DFT results

According to ωB97X-D3(BJ), the reactant complex of the gas-phase reaction Al(CH3CH(CH3)O)(CH3)2 + cyclo[OSiH2OSiH2OSiH2] → Al(OSiH2OSiH2OSiH2CH3)(CH3CH(CH3)O)(CH3) (singlet; second reactant: a molecular model of a siloxane ring of three Si; surface modeled: silica) has an Al-C internuclear distance for the bond broken in going from reactants to products of 1.95 Å, a MBO of the Al–C bond that breaks in the reaction of 1.15, a Si-O internuclear distance for the bond broken in going from reactants to products of 1.68 Å, a MBO of the Si–O bond that breaks in the reaction of 0.96, a r(Al–O) for the bond made in the reaction of 1.89 Å and an Al-O Mayer bond order (bond formed by the reaction) of 0.55.
According to ωB97X-D3(BJ), the product complex of the gas-phase ligand exchange Ru(C2H5)Cp(CO)2 + AlI3 → RuCpI(CO)2 + Al(C2H5)I2 (S = 0) has a r(Al–C) for the bond made in the reaction of 1.95 Å and an Al-C Mayer bond order (bond formed by the reaction) of 1.08.
According to ωB97X-D3(BJ), the product-side complex on the gas-phase ligand-exchange pathway from Al(C2H5)3 + Al(CH3)3 to Al(C2H5)2(CH3) + Al(C2H5)(CH3)2 (S = 0) has an Al···C separation for the longer bond made in the reaction of 2.12 Å and a MBO of the longer Al–C bond formed by the reaction of 0.60.
At the ωB97X-D3(BJ) level, the transition state for Al(CH3)3 + Si(NH2)(OSiH3)3 → Al(NHSi(OSiH3)3)(CH3)2 + CH4 in the gas phase (singlet path; second reactant: a molecular model of an amino group on oxide; surface modeled: silicon oxynitride) shows an Al-C distance (breaking bond) of 2.14 Å, a Mayer bond order (MBO) of the Al–C bond being broken of 0.67, a H-N distance (breaking bond) of 1.29 Å, a Mayer bond order (MBO) of the H–N bond being broken of 0.38, an Al···N separation in the nascent bond of 1.96 Å and a Mayer bond order (MBO) of the Al–N bond being formed of 0.59.
At the PBE0-D3(BJ) level, gaseous AlMeF2 shows a central-atom-to-ligand Al-C distance of 1.924 Å, a central-atom-to-ligand Al-F distance of 1.644 Å, an IAO atomic charge at the Al centre of 1.58 e and a net Bader charge on the Al center of 2.46 e.
At the ωB97X-D3(BJ) level, the reactant complex of the gas-phase ligand exchange Ir(MeCp)(cod) + AlH3 → IrH(cod) + AlH2(MeCp) (singlet; cod: 1,5-cyclooctadiene) shows a r(Al–C) for the bond made in the reaction of 2.83 Å and an Al-C Mayer bond order (bond formed by the reaction) of 0.10.
At the r2SCAN level, the Al-C pair (Al on Rh's site and interstitial C) in Rh (Fm-3m) (108-site supercell) shows a pair separation r(Al–C) for the most stable structure identified of 3.36 Å.
According to ωB97X-D3(BJ), the gas-phase reaction Al(CH3)3 + cyclo[OSiH2OSiH2OSiH2] → Al(OSiH2OSiH2OSiH2CH3)(CH3)2 (second reactant: a molecular model of a siloxane ring of three Si; surface modeled: silica) (remark: the new group bends back onto the metal, which a surface may not allow) has an interatomic distance of the former Al–C bond in the product of 4.18 Å, a MBO of the broken Al–C bond in the product of 0.00, a length of the newly formed Al–O bond in the product of 1.75 Å, a MBO(Al–O) for the new bond in the product of 0.94, a length of the newly formed Si–C bond in the product of 1.85 Å and a MBO(Si–C) for the new bond in the product of 1.16.
According to ωB97X-D3(BJ), the gas-phase reaction Al(CH3CH(CH3)O)(CH3)2 + Si(OCH3)(OSiH3)3 → Al(OSi(OSiH3)3)(CH3CH(CH3)O)(CH3) + C2H6 (second reactant: a molecular model of a methoxy group; surface modeled: silica) has a r(Al–C) of the reacting bond in the first reactant of 1.95 Å, an Al–C Mayer bond order in the first reactant (reacting bond) of 1.08, an Al partial charge in the first reactant (Hirshfeld scheme) of 0.61 e, a C–O bond length (reacting bond, second reactant) of 1.42 Å, a C-O Mayer BO (reacting bond, reactant 2) of 0.87 and a q(C) (Hirshfeld, second reactant) of -0.02 e.
At the PBE0-D3(BJ) level, gaseous AlMeCl2(py) (py: pyridine) shows a central-atom-to-ligand Al-C distance of 1.945 Å, a central-atom-to-ligand Al-Cl distance of 2.141 Å, a central-atom-to-ligand Al-N distance of 2.010 Å, an IAO atomic charge at the Al centre of 1.01 e and a net Bader charge on the Al center of 2.40 e.
At the ωB97X-D3(BJ) level, an intermediate of the gas-phase ligand exchange Pt(CH3)3Cp + AlH3 → PtH(CH3)3 + AlH2Cp (singlet, both breaking and forming bonds present) shows a r(Al–C) for the bond made in the reaction of 2.03 Å and an Al-C Mayer bond order (bond formed by the reaction) of 1.09.
At the PBE0-D3(BJ) level, gaseous [AlMe2Cl]2 shows a central-atom-to-ligand Al-C distance of 1.941 Å, a central-atom-to-ligand Al-Cl distance of 2.314 Å, an IAO atomic charge at the Al centre of 1.04 e, a net Bader charge on the Al center of 2.34 e and a M–M distance, where M is the central atom of 3.250 Å.